An O atom (bonded to 3 In and 1 Zn; 3.86 Å from the defect) at an O vacancy (charge +2; the missing O was bonded to 2 In and 2 Zn; nearest metals Zn at 2.0 Å, In at 2.2 Å, Zn at 2.3 Å, In at 2.4 Å and In at 3.6 Å) in amorphous InZnO_x (In/Zn = 2/1) was studied in r2SCAN (remark: not checked against measurements; a learned potential made the glass; includes a lasting rearrangement of the glass; without the cell's charged background, about 0.2 eV higher per unit of positive charge; with the core hole its sign may differ), where its initial-state O 1s binding-energy shift (relative to its element's mean in the defect-free film) equals -0.08 eV and its initial-state O 1s binding-energy shift (relative to the same atom without the defect) equals -0.42 eV.
An O atom (bonded to 2 Ga and 1 Zn; 2.55 Å from the defect) at interstitial H (charge -1; as H on metal; nearest metals Zn at 1.7 Å, In at 1.8 Å, Ga at 2.8 Å, Ga at 2.9 Å and Ga at 3.4 Å) in amorphous In-Ga-Zn oxide (In:Ga:Zn = 1:4:1) was studied in r2SCAN (remark: not checked against measurements; a learned potential made the glass; usually not the lowest form at this charge; without the cell's charged background, about 0.2 eV higher per unit of positive charge; with the core hole its sign may differ), where its initial-state O 1s binding-energy shift (relative to its element's mean in the defect-free film) equals -0.34 eV and its initial-state O 1s binding-energy shift (relative to the same atom without the defect) equals -0.31 eV.
An O atom (bonded to 2 In, 1 Ga and 1 Zn; 3.08 Å from the defect) at an O vacancy (charge 0; the missing O was bonded to 1 In and 2 Ga; nearest metals In at 1.6 Å, Ga at 1.8 Å, Ga at 2.1 Å, In at 2.9 Å and In at 3.6 Å) in amorphous In-Ga-Zn-O (In:Ga:Zn = 2:3:1) was studied in r2SCAN (remark: not checked against measurements; a learned potential made the glass; with the core hole its sign may differ), where its initial-state O 1s binding-energy shift (relative to its element's mean in the defect-free film) equals -0.01 eV and its initial-state O 1s binding-energy shift (relative to the same atom without the defect) equals -0.05 eV.
Within r2SCAN, an O vacancy holding one H (charge -1; with two electrons trapped on metals) in amorphous InGaZnO4 (cooled at 270 K/ps) (remark: not checked against measurements; a learned potential made the glass; without the cell's charged background, about 0.2 eV higher per unit of positive charge; with the core hole its sign may differ; most sites may ionize in a larger cell; some sites aren't minima in HSE06; some sites include a lasting rearrangement of the glass; most sites are probably less stable than at charge +1) is found to have an initial-state O 1s binding-energy shift (averaged over the O within 4 Å of the defect, relative to the same atoms without it, mean over 26 sites) of -0.05 eV, an initial-state O 1s binding-energy shift (averaged over the O within 4 Å of the defect, relative to the same atoms without it, lowest of 26 sites) of -0.25 eV and an initial-state O 1s binding-energy shift (averaged over the O within 4 Å of the defect, relative to the same atoms without it, highest of 26 sites) of 0.21 eV.
Within r2SCAN, an O atom (bonded to 2 Ga and 1 Zn; 2.76 Å from the defect) at an O vacancy (charge 0; the missing O was bonded to 3 Ga; nearest metals Ga at 1.5 Å, Ga at 1.6 Å, Ga at 2.2 Å, Ga at 3.1 Å and Zn at 3.5 Å) in amorphous GaZnO_x (Ga/Zn = 5/1) (remark: not checked against measurements; a learned potential made the glass; with the core hole its sign may differ) is found to have an initial-state O 1s binding-energy shift (relative to its element's mean in the defect-free film) of -0.05 eV and an initial-state O 1s binding-energy shift (relative to the same atom without the defect) of 0.05 eV.
Within r2SCAN, an O atom (bonded to 1 In and 3 Ga; 2.87 Å from the defect) at an O vacancy with one H 2.4 Å away (charge -1; as H on metal; the missing O was bonded to 1 In and 2 Ga; the metals nearest to the vacant site are Ga at 1.3 Å, In at 1.9 Å, Ga at 2.2 Å, Ga at 3.6 Å and In at 3.6 Å) in amorphous In-Ga oxide (In:Ga = 1:1) (remark: not checked against measurements; a learned potential made the glass; metals trap two of the electrons, and in HSE06 such forms are almost never as stable as charge +1; without the cell's charged background, about 0.2 eV higher per unit of positive charge; with the core hole its sign may differ) is found to have an initial-state O 1s binding-energy shift (relative to its element's mean in the defect-free film) of 0.33 eV and an initial-state O 1s binding-energy shift (relative to the same atom without the defect) of -0.53 eV.
An O atom (bonded to 1 Ga and 3 Zn; 2.74 Å from the defect) at an O vacancy with one H 3.8 Å away (charge -1; as H on metal; the missing O was bonded to 2 Ga and 1 Zn; the metals nearest to the vacant site are Zn at 1.7 Å, Ga at 1.8 Å, Zn at 2.1 Å, Zn at 2.4 Å and Zn at 2.8 Å) in amorphous GaZnO_x (Ga/Zn = 1/2) was studied in r2SCAN (remark: not checked against measurements; a learned potential made the glass; metals trap two of the electrons, and in HSE06 such forms are almost never as stable as charge +1; without the cell's charged background, about 0.2 eV higher per unit of positive charge; with the core hole its sign may differ), where its initial-state O 1s binding-energy shift (relative to its element's mean in the defect-free film) equals 0.95 eV and its initial-state O 1s binding-energy shift (relative to the same atom without the defect) equals 0.40 eV.
Within r2SCAN, an O atom (bonded to 4 In; 3.62 Å from the defect) at interstitial H (charge +1; as a hydroxyl; nearest metals Zn at 2.6 Å, In at 2.6 Å, In at 2.7 Å, In at 2.7 Å and In at 2.8 Å) in amorphous In-Ga-Zn-O (In:Ga:Zn = 5:1:3) (remark: not checked against measurements; a learned potential made the glass; without the cell's charged background, about 0.2 eV higher per unit of positive charge; with the core hole its sign may differ) is found to have an initial-state O 1s binding-energy shift (relative to its element's mean in the defect-free film) of -0.10 eV and an initial-state O 1s binding-energy shift (relative to the same atom without the defect) of 0.25 eV.
Within r2SCAN, an O atom (bonded to 3 In; 2.69 Å from the defect) at interstitial H (charge -1; as H on metal; nearest metals Zn at 1.7 Å, In at 2.2 Å, In at 2.4 Å, Zn at 3.1 Å and In at 3.1 Å) in amorphous InZnO_x (In/Zn = 5/1) (remark: not checked against measurements; a learned potential made the glass; usually not the lowest form at this charge; includes a lasting rearrangement of the glass; without the cell's charged background, about 0.2 eV higher per unit of positive charge; with the core hole its sign may differ) is found to have an initial-state O 1s binding-energy shift (relative to its element's mean in the defect-free film) of -0.08 eV and an initial-state O 1s binding-energy shift (relative to the same atom without the defect) of 0.03 eV.
An O atom (bonded to 2 In and 3 Zn; 3.10 Å from the defect) at an O vacancy (charge 0; the missing O was bonded to 2 In and 2 Zn; nearest metals Zn at 1.5 Å, Zn at 1.6 Å, In at 2.3 Å, In at 2.6 Å and Zn at 2.9 Å) in amorphous InZnO_x (In/Zn = 1/2) was studied in r2SCAN (remark: not checked against measurements; a learned potential made the glass; with the core hole its sign may differ), where its initial-state O 1s binding-energy shift (relative to its element's mean in the defect-free film) equals 0.45 eV and its initial-state O 1s binding-energy shift (relative to the same atom without the defect) equals 0.09 eV.
Within r2SCAN, an O atom (neighbours Zn at 1.94 Å (which has 3 O), Zn at 1.96 Å (4 O), Zn at 2.01 Å (4 O), Zn at 2.03 Å (4 O); 2.75 Å from the defect) at an O vacancy holding one H (charge -1; as H on metal; the missing O was bonded to 5 Zn; nearest metals Zn at 2.0 Å, Zn at 2.0 Å, Zn at 2.2 Å, Zn at 2.4 Å and Zn at 2.5 Å) in amorphous GaZnO_x (Ga/Zn = 1/5) (remark: not checked against measurements; a learned potential made the glass; it may ionize in a larger cell; metals trap two of the electrons, and in HSE06 such forms are almost never as stable as charge +1; without the cell's charged background, about 0.2 eV higher per unit of positive charge; with the core hole its sign may differ) is found to have an initial-state O 1s binding-energy shift (relative to its element's mean in the defect-free film) of 0.15 eV and an initial-state O 1s binding-energy shift (relative to the same atom without the defect) of 0.28 eV.
An O atom (bonded to 3 In and 1 Zn; 2.94 Å from the defect) at interstitial H (charge -1; as H on metal; nearest metals In at 1.8 Å, Zn at 2.4 Å, Zn at 2.5 Å, In at 2.8 Å and Zn at 3.0 Å) in amorphous In-Ga-Zn oxide (In:Ga:Zn = 2:1:3) was studied in r2SCAN (remark: not checked against measurements; a learned potential made the glass; usually not the lowest form at this charge; without the cell's charged background, about 0.2 eV higher per unit of positive charge; with the core hole its sign may differ), where its initial-state O 1s binding-energy shift (relative to its element's mean in the defect-free film) equals 0.06 eV and its initial-state O 1s binding-energy shift (relative to the same atom without the defect) equals 0.00 eV.
Within r2SCAN, an O atom (bonded to 3 Ga; 3.41 Å from the defect) at an O vacancy (charge +2; the missing O was bonded to 1 In and 2 Ga; nearest metals Ga at 2.1 Å, Ga at 2.4 Å, In at 2.5 Å, Ga at 3.6 Å and Ga at 3.6 Å) in amorphous In-Ga oxide (In:Ga = 1:5) (remark: not checked against measurements; a learned potential made the glass; includes a lasting rearrangement of the glass; without the cell's charged background, about 0.2 eV higher per unit of positive charge; with the core hole its sign may differ) is found to have an initial-state O 1s binding-energy shift (relative to its element's mean in the defect-free film) of 0.26 eV and an initial-state O 1s binding-energy shift (relative to the same atom without the defect) of -0.04 eV.
Within r2SCAN, an O atom (bonded to 2 In and 1 Ga; 3.98 Å from the defect) at an O vacancy (charge +2; the missing O was bonded to 1 In, 2 Ga and 1 Zn; nearest metals Zn at 2.4 Å, Ga at 2.5 Å, In at 2.8 Å, Ga at 2.9 Å and Ga at 3.5 Å) in amorphous In-Ga-Zn-O (In:Ga:Zn = 3:2:1) (remark: not checked against measurements; a learned potential made the glass; without the cell's charged background, about 0.2 eV higher per unit of positive charge; with the core hole its sign may differ) is found to have an initial-state O 1s binding-energy shift (relative to its element's mean in the defect-free film) of -0.40 eV and an initial-state O 1s binding-energy shift (relative to the same atom without the defect) of 0.24 eV.
Within r2SCAN, an O atom (bonded to 1 In and 3 Zn; 2.62 Å from the defect) at an O vacancy holding one H (charge +1; as H on metal; the missing O was bonded to 1 In and 3 Zn; nearest metals In at 1.8 Å, Zn at 2.1 Å, Zn at 2.2 Å, Zn at 2.2 Å and In at 3.3 Å) in amorphous In-Zn oxide (In:Zn = 1:3) (remark: not checked against measurements; a learned potential made the glass; without the cell's charged background, about 0.2 eV higher per unit of positive charge; with the core hole its sign may differ) is found to have an initial-state O 1s binding-energy shift (relative to its element's mean in the defect-free film) of 0.00 eV and an initial-state O 1s binding-energy shift (relative to the same atom without the defect) of -0.43 eV.
An O atom (bonded to 2 Ga and 2 Zn; 2.91 Å from the defect) (the higher in shift of 2 such) at an O vacancy holding one H (charge +1; as H on metal; the missing O was bonded to 3 Ga; nearest metals Ga at 1.6 Å, Ga at 2.7 Å, Ga at 3.2 Å, Ga at 3.4 Å and Zn at 3.4 Å) in amorphous GaZnO_x (Ga/Zn = 2/1) was studied in r2SCAN (remark: not checked against measurements; a learned potential made the glass; without the cell's charged background, about 0.2 eV higher per unit of positive charge; with the core hole its sign may differ), where its initial-state O 1s binding-energy shift (relative to its element's mean in the defect-free film) equals 0.30 eV and its initial-state O 1s binding-energy shift (relative to the same atom without the defect) equals -0.03 eV.
Within r2SCAN, an O atom (bonded to 2 In, 1 Ga and 1 Zn; 3.40 Å from the defect) at an O vacancy (charge 0; the missing O was bonded to 1 In and 2 Zn; nearest metals Zn at 1.8 Å, In at 1.8 Å, Zn at 1.8 Å, In at 3.4 Å and In at 3.4 Å) in amorphous In-Ga-Zn-O (In:Ga:Zn = 1:3:2) (remark: not checked against measurements; a learned potential made the glass; with the core hole its sign may differ) is found to have an initial-state O 1s binding-energy shift (relative to its element's mean in the defect-free film) of 0.03 eV and an initial-state O 1s binding-energy shift (relative to the same atom without the defect) of -0.13 eV.
Within r2SCAN, an O atom (bonded to 2 In and 2 Zn; 3.87 Å from the defect) at interstitial H (charge +1; as a hydroxyl; nearest metals In at 2.5 Å, Ga at 2.6 Å, In at 2.7 Å, In at 2.7 Å and In at 2.7 Å) in amorphous In-Ga-Zn-O (In:Ga:Zn = 3:1:1) (remark: not checked against measurements; a learned potential made the glass; without the cell's charged background, about 0.2 eV higher per unit of positive charge; with the core hole its sign may differ) is found to have an initial-state O 1s binding-energy shift (relative to its element's mean in the defect-free film) of -0.25 eV and an initial-state O 1s binding-energy shift (relative to the same atom without the defect) of 0.06 eV.
An O atom (neighbours Ga at 1.82 Å (which has 4 O), Zn at 2.01 Å (3 O), Zn at 2.07 Å (4 O), Ga at 2.10 Å (5 O); 2.61 Å from the defect) at an O vacancy with one H 2.2 Å away (charge -1; as H on metal; the missing O was bonded to 1 Ga and 3 Zn; the metals nearest to the vacant site are Zn at 1.5 Å, Zn at 1.9 Å, Zn at 2.1 Å, Ga at 2.3 Å and Ga at 3.4 Å) in amorphous Ga-Zn oxide (Ga:Zn = 1:1) was studied in r2SCAN (remark: not checked against measurements; a learned potential made the glass; the structure isn't a minimum in HSE06; metals trap two of the electrons; without the cell's charged background, about 0.2 eV higher per unit of positive charge; with the core hole its sign may differ), where its initial-state O 1s binding-energy shift (relative to its element's mean in the defect-free film) equals -0.46 eV and its initial-state O 1s binding-energy shift (relative to the same atom without the defect) equals -0.68 eV.
An O atom (bonded to 4 In; to 3 In without the defect; 3.28 Å from the defect) at an O vacancy (charge +2; the missing O was bonded to 2 In and 1 Ga; nearest metals Ga at 2.2 Å, In at 2.5 Å, Ga at 2.5 Å, In at 2.9 Å and In at 3.5 Å) in amorphous InGaO_x (In/Ga = 1/2) was studied in r2SCAN (remark: not checked against measurements; a learned potential made the glass; without the cell's charged background, about 0.2 eV higher per unit of positive charge; with the core hole its sign may differ), where its initial-state O 1s binding-energy shift (relative to its element's mean in the defect-free film) equals -0.10 eV and its initial-state O 1s binding-energy shift (relative to the same atom without the defect) equals 0.23 eV.
An O atom (bonded to 1 In, 1 Ga and 1 Zn; 2.81 Å from the defect) at an O vacancy (charge 0; the missing O was bonded to 2 Ga and 1 Zn; nearest metals Ga at 1.6 Å, Ga at 1.9 Å, Zn at 2.6 Å, Ga at 3.0 Å and Ga at 3.1 Å) in amorphous In-Ga-Zn-O (In:Ga:Zn = 1:2:1) was studied in r2SCAN (remark: not checked against measurements; a learned potential made the glass; with the core hole its sign may differ), where its initial-state O 1s binding-energy shift (relative to its element's mean in the defect-free film) equals -0.22 eV and its initial-state O 1s binding-energy shift (relative to the same atom without the defect) equals 0.12 eV.
Within r2SCAN, an O atom (bonded to 4 Zn; 3.29 Å from the defect) at interstitial H (charge -1; as a hydroxyl; nearest metals Zn at 2.5 Å, Zn at 2.5 Å, Zn at 2.5 Å, Zn at 2.8 Å and Ga at 3.2 Å) in amorphous In-Ga-Zn-O (In:Ga:Zn = 1:1:4) (remark: not checked against measurements; a learned potential made the glass; it may ionize in a larger cell; metals trap two of the electrons, and in HSE06 such forms are almost never as stable as charge +1; without the cell's charged background, about 0.2 eV higher per unit of positive charge; with the core hole its sign may differ) is found to have an initial-state O 1s binding-energy shift (relative to its element's mean in the defect-free film) of 0.13 eV and an initial-state O 1s binding-energy shift (relative to the same atom without the defect) of 0.13 eV.
An O atom (bonded to 2 In and 1 Ga; 2.77 Å from the defect) at an O vacancy holding one H (charge +1; as H on metal; the missing O was bonded to 3 In and 1 Ga; nearest metals In at 2.2 Å, In at 2.2 Å, In at 2.2 Å, Ga at 2.3 Å and Ga at 4.0 Å) in amorphous InGaO_x (In/Ga = 2/1) was studied in r2SCAN (remark: not checked against measurements; a learned potential made the glass; without the cell's charged background, about 0.2 eV higher per unit of positive charge; with the core hole its sign may differ), where its initial-state O 1s binding-energy shift (relative to its element's mean in the defect-free film) equals -0.15 eV and its initial-state O 1s binding-energy shift (relative to the same atom without the defect) equals 0.30 eV.
Within r2SCAN, an O atom (bonded to 4 In; to 3 In without the defect; 2.81 Å from the defect) at two interstitial H from a split H2 (charge 0; as one H on metal and a hydroxyl; the metals nearest to either H are In at 1.7 Å, In at 2.7 Å, In at 2.8 Å, In at 2.9 Å and In at 3.2 Å) in In2O3 (amorphous) (remark: not checked against measurements; a learned potential made the glass; includes a lasting rearrangement of the glass; with the core hole its sign may differ) is found to have an initial-state O 1s binding-energy shift (relative to its element's mean in the defect-free film) of -0.04 eV and an initial-state O 1s binding-energy shift (relative to the same atom without the defect) of 0.07 eV.